Simulation summary

formula	space group	system	method	remark	result
monoclinic hafnia	-	Hf-site Y paired with the H interstitial (Y_Hf–H_i), net magnetization 0 μB (q = 0), 1 μB (q = -1)	HSE06	one charge is never the lowest (negative U); such energies were too low in their lab check	vertical photoionization energy (electron release from charge -1) 1.14 eV
wurtzite aluminum nitride	P63mc	Al-site P (P_Al), net magnetization 1 μB (q = -3), 0 μB (q = -4)	HISS	one charge is never the lowest (negative U); an unsure charge correction; such values missed their lab check	vertical photoionization energy (electron release from charge -4) 1.55 eV; vertical emission energy if radiative (hole capture at charge -4) 5.07 eV
β-gallium(III) oxide	C2/m	O-site N paired with a Ga vacancy (N_O–V_Ga), CN(Ga site) = 4 O at 1.84 Å on average, CN(O site) = 3 Ga at 1.87 Å on average, total moment 2 μ_B in the 0 charge state and 1 μ_B in the -1 charge state	r2SCAN	one charge is never the lowest (negative U); such energies were too low in their lab check	vertical photoionization energy (electron release from charge -1) 2.37 eV
hexagonal lanthana	P-3m1	La-site C (C_La), net magnetization 2 μB (q = +3), 1 μB (q = +2)	HISS	the same atoms are lower as another defect; the host also self-traps holes; such values missed their lab check	vertical photoionization energy (hole release from charge +3) 2.34 eV
periclase (magnesium oxide)	-	Mg-site Pt (Pt_Mg), net magnetization 1 μB (q = -1), 0 μB (q = -2)	HISS	such values missed their lab check	vertical photoionization energy (electron release from charge -2) 4.03 eV; vertical emission energy if radiative (hole capture at charge -2) 3.78 eV
α-quartz silica	P3221	B interstitial (B_i), total magnetic moment 0 μB for q = +1 and 1 μB for q = 0, metastable configuration at q = 0	r2SCAN	one charge is never the lowest (negative U); such energies were too low in their lab check	vertical photoionization energy (electron release from charge 0) 2.62 eV; vertical emission energy if radiative (hole capture at charge 0) 3.99 eV
sinoite (disilicon dinitride oxide)	-	Si-site P (P_Si), net magnetization 0 μB (q = -1), 1 μB (q = -2)	HSE06	it has rearranged away from the named sites; one charge is never the lowest (negative U); such energies were too low in their lab check	vertical photoionization energy (electron release from charge -2) 2.71 eV; vertical emission energy if radiative (hole capture at charge -2) 3.88 eV
diamond cubic silicon	-	substitutional Bi dopant paired with the Cl interstitial (Bi_Si–Cl_i), net magnetization 0 μB (q = +2), 1 μB (q = +1)	DD-r2SCAN	one charge is never the lowest (negative U); the pair isn't bound at some charges; such values missed their lab check	vertical photoionization energy (electron release from charge +1) 0.78 eV; vertical emission energy if radiative (hole capture at charge +1) 0.37 eV